{"formula": "HfNAt", "sg": "Pmmn", "case": "sheet, 1-layer slab", "xc": "rev-vdW-DF2", "electron affinity (EA) [eV]": 3.94}